First-principles data

1. a-HfO2 slab with 6.7 surface OH per nm², diethylzinc adsorbed on a full inhibitor layer of butanethiol (bound by BuSH + OH* → C4H9S* + H2O; 3.3 per nm²), 1.19 nm² periodic slab model: r2SCAN+rVV10 (remark: one patch of a glass that a learned potential made) nearest-neighbor distance from the molecule's Zn to inhibitor S 2.62 Å, Zn height of the precursor above the pristine layer's top heavy atom -1.4 Å, net Bader charge on the adsorbed molecule -0.07 e